Within r2SCAN+rVV10, IrZrHf (Fmmm) is found to have a mass per unit volume of 12.86 g/cm3, an energy above the lowest-energy combination of other phases of 63 meV/atom, a cohesive energy of 7.48 eV/atom and a DOS(E_F) of 0.79 per eV per atom.
Within r2SCAN, Cu2PdMg6 (I4/mmm) is found to have a mass per unit volume of 3.97 g/cm3, an energy above the lowest-energy combination of other phases of 45 meV/atom, a cohesive energy of 2.66 eV/atom and a DOS(E_F) of 0.28 per eV per atom.
Within r2SCAN, TlRbCs2F6 (Fm-3m) is found to have a mass per unit volume of 5.02 g/cm3, an energy above the lowest-energy combination of other phases of 7 meV/atom and a cohesive energy of 3.60 eV/atom.
SrBi2Te4 (R-3m) was studied in r2SCAN+rVV10, where its mass per unit volume equals 6.74 g/cm3, its energy above the lowest-energy combination of other phases equals 41 meV/atom and its cohesive energy equals 3.17 eV/atom.
Within r2SCAN, CdGaAlTe4 (I-4) is found to have a mass per unit volume of 5.23 g/cm3, an energy above the lowest-energy combination of other phases of 19 meV/atom and a cohesive energy of 2.88 eV/atom.
Bi2MoZr6 (P-62m) was studied in PBEsol, where its mass per unit volume equals 8.86 g/cm3 and its DOS(E_F) equals 0.61 per eV per atom.
Within r2SCAN, tetragonal BiLaOS2 is found to have a mass per unit volume of 6.16 g/cm3 and a cohesive energy of 4.93 eV/atom.
Experiment gives NbN (Fm-3m) a density of 8.43 g/cm³ (B1 (NaCl)) and a cohesive energy of 7.49 eV per atom (NaCl type). Within r2SCAN, cubic NbN is found to have a mass per unit volume of 8.27 g/cm3, an energy above the lowest-energy combination of other phases of 231 meV/atom, a cohesive energy of 6.72 eV/atom and a DOS(E_F) of 0.43 per eV per atom.